| compound | case | functional | remark | onset of the O K-edge absorption (where the cross-section reaches 0.25 Mb) [eV] | centroid of the O K-edge absorption (over 528 to 548 eV) [eV] | peak energy of the O K-edge absorption (1st of 2 peaks) [eV] | peak energy of the O K-edge absorption (2nd of 2 peaks) [eV] |
|---|---|---|---|---|---|---|---|
| melt-quenched amorphous InGaZnO₄ (quench rate 270 K/ps) | O atom (neighbours Ga at 1.86 Å (which has 5 O), Ga at 1.86 Å (3 O), Ga at 2.16 Å (5 O); 3.13 Å from the defect) at an O vacancy (charge 0; the missing O was bonded to 1 In and 2 Ga; nearest metals Ga at 1.4 Å, Ga at 1.5 Å, In at 2.3 Å, In at 3.3 Å and In at 3.7 Å), spectrum broadened by 1 eV, photon energies calibrated using the experimental ZnO peak | r2SCAN with a full core hole | such values missed their lab check; a learned potential made the glass; includes a lasting rearrangement of the glass | 531.95 | 538.55 | 534.5 | 539.7 |